First-principles data

Calculations on ordered BePbP1.5Sb0.5 (C2) with r2SCAN yield a volume of 22.8 Å³ per atom.
With HSE06+D3, we obtain for TeSe2 (C2) a volume of 30.5 Å³ per atom.